r²SCAN+rVV10 gives Cs2RbAg2GaS4 in P21/c a ΔEf of -0.97 eV atom⁻¹.